DFT results

r2SCAN gives a neutral zirconium vacancy (VZr) in double perovskite CaHe2ZrF6 (relative to the pure elements, supercell of 40 atoms) (remark: doubtful: the cell's symmetry or starting geometry may have kept it from a lower structure) an energy of formation of 26.04 eV.
HSE06 predicts that Pt3Mo (No. 194) has a formation energy from the elements of -0.28 eV per atom.
PBEsol gives Al5Ni2Co2Ru (No. 99) an elastic modulus C13 of 131.5 GPa, an elastic modulus C33 of 308.0 GPa, an elastic modulus C44 of 130.0 GPa, a maximum atom-resolved spin moment of 0.306 Bohr magnetons, a ν (Hill average) of 0.266 and an isotropic aggregate VP of 7.017 km s⁻¹.
TM predicts that Fe substituting for Ru in VRu2Ga (Fm-3m) (1 in 16) has a near-Fermi-level density of states (DOS, window half-width ≈ 0.4 eV) of 0.264 states/eV per atom.
r2SCAN gives a (10-10) film of LuAgSn (about 8 Å thick, with Cu for the outermost Ag) a near-Fermi-level density of states (DOS, window half-width ≈ 0.2 eV) of 0.558 states/eV per atom.
r²SCAN+D3(BJ)-ATM predicts that a nitrogen atom occupying a carbon lattice site (NC) in rocksalt niobium carbide (No. 225) (1/27 substitution) has a near-Fermi-level density of states (DOS, window half-width ≈ 0.4 eV) of 0.350 states/eV per atom.
PBEsol gives the (10-10) surface plane of Pt2ScLaGe2 (No. 164) (11.3 Å thick) an electron work function of 4.73 eV.
r2SCAN predicts that the (010) surface plane of BiMnCuSe3 (No. 11) (7.8 Å thick) (remark: not the ground state) has a maximum atom-resolved spin moment of 4.415 Bohr magnetons.
HSE06 gives the (100) surface of MgMnSi (P4/nmm) (7.6 Å film) a near-Fermi-level density of states (DOS, window half-width ≈ 0.2 eV) of 0.347 states/eV per atom and a spin polarisation in the vicinity of the Fermi level of -14.91 %.
r²SCAN+D3(BJ) predicts that a sheet of Hf5SSe9 (Cm) (1 layer) has a VBM depth below vacuum of 5.96 eV.
r2SCAN gives the (100) surface plane of barite (barium sulfate) (8.8 Å thick) a VBM depth below vacuum of 6.31 eV.
r²SCAN+D3(BJ) gives Ge3Si (No. 122) a formation energy from the elements of 0.01 eV per atom.